Boltzmann equation in the hybrid HSE06 predicts that La3Au3Bi4 (space group I-43d) has a fractional contribution of the wave-like channel to κph at T = 300 K (BTE, HSE06 force constants) of 8.70 %, a HSE06 Boltzmann-transport lattice thermal conductivity anisotropy (highest/lowest direction) at 300 K of 1.00, a smallest eigenvalue of κ_lat (HSE06, phonon BTE, T = 300 K) of 1.57 W/(m·K), a mean ratio of phonon linewidth to phonon frequency at 300 K from the Boltzmann equation with HSE06 force constants of 1.32 % and a HSE06 lattice thermal conductivity κ_lat at 300 K, averaged over x, y and z of 1.57 W/(m·K). Boltzmann equation in the hybrid HSE06 gives cation-ordered orthorhombic TiZnN2 a fractional contribution of the wave-like channel to κph at T = 300 K (BTE, HSE06 force constants) of 0.92 %, a κL,max/κL,min (HSE06, 300 K) of 1.03, a smallest eigenvalue of the HSE06 κl tensor at 300 K of 24.63 W/(m·K), a mean relative phonon linewidth at 300 K (HSE06) of 1.2 % and a direction-averaged lattice thermal conductivity κ_lat at 300 K from the HSE06 phonon BTE of 24.95 W/(m·K). Boltzmann equation in the hybrid HSE06 predicts that K2PdTe2 (space group Immm) has a fractional contribution of the wave-like channel to κph at T = 300 K (BTE, HSE06 force constants) of 4.62 %, a HSE06 Boltzmann-transport lattice thermal conductivity anisotropy (highest/lowest direction) at 300 K of 3.70, a smallest eigenvalue of the HSE06 κl tensor at 300 K of 0.76 W/(m·K), a mean ratio of phonon linewidth to phonon frequency at 300 K from the Boltzmann equation with HSE06 force constants of 3.95 % and a direction-averaged lattice thermal conductivity κ_lat at 300 K from the HSE06 phonon BTE of 1.45 W/(m·K). Boltzmann equation in the hybrid HSE06 gives FeO (space group C2/c) a fractional contribution of the wave-like channel to κph at T = 300 K (BTE, HSE06 force constants) of 4.43 % and a mean ratio of phonon linewidth to phonon frequency at 300 K from the Boltzmann equation with HSE06 force constants of 4.09 %. Boltzmann equation in the hybrid HSE06 predicts that CaMnO3 (space group Pnma) has a fractional contribution of the wave-like channel to κph at T = 300 K (BTE, HSE06 force constants) of 8.60 % and a mean ratio of phonon linewidth to phonon frequency at 300 K from the Boltzmann equation with HSE06 force constants of 1.72 %. Boltzmann equation in the hybrid HSE06 gives Gd2MoO6 (space group C2/c) a fractional contribution of the wave-like channel to κph at T = 300 K (BTE, HSE06 force constants) of 23.00 % and a mean ratio of phonon linewidth to phonon frequency at 300 K from the Boltzmann equation with HSE06 force constants of 2.70 %. Boltzmann equation in the hybrid HSE06 gives zinc-blende GaP (space group F-43m) a fractional contribution of the wave-like channel to κph at T = 300 K (BTE, HSE06 force constants) of 0.38 %, a HSE06 Boltzmann-transport lattice thermal conductivity anisotropy (highest/lowest direction) at 300 K of 1.00, a smallest eigenvalue of κ_lat (HSE06, phonon BTE, T = 300 K) of 106.43 W/(m·K), a mean ratio of phonon linewidth to phonon frequency at 300 K from the Boltzmann equation with HSE06 force constants of 0.56 % and a HSE06 lattice thermal conductivity κ_lat at 300 K, averaged over x, y and z of 106.4 W/(m·K). In experiments on GaP (F-43m), the thermal conductivity is 110 W/(m K) (298 K, undoped). Boltzmann equation in the hybrid HSE06 gives monoclinic MgHo2GeO6 (space group P2_1/c) a fractional contribution of the wave-like channel to κph at T = 300 K (BTE, HSE06 force constants) of 6.32 %, a HSE06 Boltzmann-transport lattice thermal conductivity anisotropy (highest/lowest direction) at 300 K of 1.05, a smallest eigenvalue of the HSE06 κl tensor at 300 K of 6.65 W/(m·K), a mean ratio of phonon linewidth to phonon frequency at 300 K from the Boltzmann equation with HSE06 force constants of 2.04 % and a direction-averaged lattice thermal conductivity κ_lat at 300 K from the HSE06 phonon BTE of 6.77 W/(m·K). Boltzmann equation in the hybrid HSE06 gives monoclinic Ti2ThO6 (space group C2/m) a fractional contribution of the wave-like channel to κph at T = 300 K (BTE, HSE06 force constants) of 18.84 %, a mean ratio of phonon linewidth to phonon frequency at 300 K from the Boltzmann equation with HSE06 force constants of 7.78 % and a HSE06 lattice thermal conductivity κ_lat at 300 K, averaged over x, y and z of 3.21 W/(m·K). Boltzmann equation in the hybrid HSE06 gives monoclinic MgCu2SiSeS3 (space group Cm) a fractional contribution of the wave-like channel to κph at T = 300 K (BTE, HSE06 force constants) of 2.80 %, a HSE06 Boltzmann-transport lattice thermal conductivity anisotropy (highest/lowest direction) at 300 K of 1.17, a smallest eigenvalue of κ_lat (HSE06, phonon BTE, T = 300 K) of 4.45 W/(m·K), a mean relative phonon linewidth at 300 K (HSE06) of 2.9 % and a direction-averaged lattice thermal conductivity κ_lat at 300 K from the HSE06 phonon BTE of 4.92 W/(m·K). Boltzmann equation in the hybrid HSE06 predicts that half-Heusler SnNiTi has a fractional contribution of the wave-like channel to κph at T = 300 K (BTE, HSE06 force constants) of 0.00 %, a HSE06 Boltzmann-transport lattice thermal conductivity anisotropy (highest/lowest direction) at 300 K of 1.00, a smallest eigenvalue of the HSE06 κl tensor at 300 K of 17.9 W/(m·K), a mean ratio of phonon linewidth to phonon frequency at 300 K from the Boltzmann equation with HSE06 force constants of 0.60 % and a direction-averaged lattice thermal conductivity κ_lat at 300 K from the HSE06 phonon BTE of 17.89 W/(m·K). In the lab, it shows a thermal conductivity of 6.9 W/(m K) (half-Heusler, 298 K, lattice part, as cast, electronic part subtracted by Wiedemann-Franz). Boltzmann equation in the hybrid HSE06+D3 gives trigonal Ge2Te3 (space group P-31m) (remark: relaxed again to a c axis 8% shorter than its try's) a fractional contribution of the wave-like channel to κph at T = 300 K (BTE, HSE06 force constants) of 6.70 % and a mean ratio of phonon linewidth to phonon frequency at 300 K from the Boltzmann equation with HSE06 force constants of 2.27 %.